Simulation summary

According to HSE, the point defect P_Li in ferroelectric lithium tantalate (R3c, #161) (remark: the host's gap is unsure) has a (4+/2+) thermodynamic transition level above the valence band edge of 3.62 eV and a (4+/2+) thermodynamic transition level below the conduction band edge of 1.87 eV.
At the HISS level, the point defect Pt_i in beta-silicon nitride (spin state with total moment 0 μB for defect charge 0 and 1 μB for defect charge -1) (remark: one charge is never the lowest (negative U); this method missed its lab check) shows a (0/1-) thermodynamic transition level above the valence band edge of 4.97 eV and a (0/1-) thermodynamic transition level below the conduction band edge of 1.65 eV.
According to HSE, Al_Hf–N_O in orthorhombic HfO2 (hafnia) (Pca21, #29) (lowest-energy configuration for each charge state) (remark: not checked against measurements) has a (1+/1-) thermodynamic transition level above the valence band edge of 2.41 eV, a shift per unit pressure of the (+1/-1) defect level measured from the valence band edge, E_T − E_V of -7 meV/GPa and a shift per unit pressure of the (+1/-1) trap depth measured from the conduction band edge, E_C − E_T of 16 meV/GPa.
At the HSE level, the point defect Au_i in polar orthorhombic zirconium dioxide (remark: a lower state may be missing; spin-orbit coupling matters here, and is left out; the carriers may be the host's own; less sure for a partly filled d or f shell; a charge may not be stable; the host's gap may be too narrow; this method missed its lab check) shows a (4+/3+) thermodynamic transition level above the valence band edge of 0.44 eV and a (4+/3+) thermodynamic transition level below the conduction band edge of 5.09 eV.
According to dielectric-dependent range-separated hybrid r2SCAN, an adatom of H on free-standing monolayer MoS2 (2H) under 2% biaxial tension (remark: such values missed their lab check) has a (1+/0) thermodynamic transition level above the valence band edge of 1.33 eV, a (1+/0) thermodynamic transition level below the conduction band edge of 0.90 eV and a charge-state transition energy E(+1/0) on the absolute vacuum scale of -5.17 eV.
According to rev-vdW-DF2, Sn_W–V_S complex in free-standing monolayer 2H-WS2 (remark: such values missed their lab check) has a (1+/0) thermodynamic transition level above the valence band edge of 0.05 eV, a (1+/0) thermodynamic transition level below the conduction band edge of 1.82 eV, a charge-state transition energy E(+1/0) on the absolute vacuum scale of -5.88 eV, a (0/1-) thermodynamic transition level above the valence band edge of 0.93 eV, a (0/1-) thermodynamic transition level below the conduction band edge of 0.93 eV and a charge-state transition energy E(0/-1) on the absolute vacuum scale of -5.00 eV.
According to HSE, a vanadium interstitial in zinc-blende SiGe (alloy with ordered site occupancies, energetically preferred defect structure taken separately for each charge) (remark: the spin is unsure; not checked against measurements) has a (2+/1+) thermodynamic transition level above the valence band edge of 0.42 eV, a shift per unit pressure of the (+2/+1) defect level measured from the valence band edge, E_T − E_V of -6 meV/GPa and a shift per unit pressure of the (+2/+1) trap depth measured from the conduction band edge, E_C − E_T of -12 meV/GPa.
At the DD-r2SCAN level, the point defect P_Ga in GaAs (gallium arsenide) (lowest-energy configuration for each charge state) (remark: the same atoms are lower as another defect) shows a (1+/0) thermodynamic transition level above the valence band edge of 0.92 eV, a shift per unit pressure of the (+1/0) defect level measured from the valence band edge, E_T − E_V of -20 meV/GPa and a shift per unit pressure of the (+1/0) trap depth measured from the conduction band edge, E_C − E_T of 134 meV/GPa.
At the HSE level, the point defect Pt_C in 4H-silicon carbide (substitutional site 2a, coordination number 4 with Si ligands, mean bond length at the site 1.89 Å) (remark: spin-orbit coupling matters here, and is left out; less sure for a partly filled d or f shell; a charge may not be stable; the host's gap may be too narrow) shows a (2+/1+) thermodynamic transition level above the valence band edge of 2.04 eV, a (2+/1+) thermodynamic transition level below the conduction band edge of 1.10 eV, a (1+/0) thermodynamic transition level above the valence band edge of 2.23 eV, a (1+/0) thermodynamic transition level below the conduction band edge of 0.90 eV, a (0/1-) thermodynamic transition level above the valence band edge of 3.13 eV and a (0/1-) thermodynamic transition level below the conduction band edge of 0.01 eV.
Measurements on GaSb (zincblende, F-43m) find a defect level above the valence band of 0.037 eV (for Zn, acceptor, approximate). According to HSE06 + a hydrogenic model with r2SCAN's band mass, the point defect Zn_Ga in GaSb (gallium antimonide) (remark: an unsure finite-size correction; spin-orbit coupling matters here, and is left out; not checked against measurements) has a (0/1-) thermodynamic transition level above the valence band edge of 0.02 eV and a (0/1-) thermodynamic transition level below the conduction band edge of 0.86 eV.
According to r2SCAN with HSE06 band edges + a hydrogenic model with r2SCAN's band mass, the point defect Mg_Ga in CuAu-ordered GaAlAs2 (chemically ordered alloy) (remark: this method missed its lab check) has a (0/1-) thermodynamic transition level above the valence band edge of 0.04 eV and a (0/1-) thermodynamic transition level below the conduction band edge of 1.81 eV.
At the HSE level, the point defect Pb_Si in alpha-quartz silica (lowest-energy configuration for each charge state) (remark: not checked against measurements) shows a (0/1-) thermodynamic transition level above the valence band edge of 4.62 eV, a shift per unit pressure of the (0/-1) defect level measured from the valence band edge, E_T − E_V of 97 meV/GPa and a shift per unit pressure of the (0/-1) trap depth measured from the conduction band edge, E_C − E_T of 8 meV/GPa.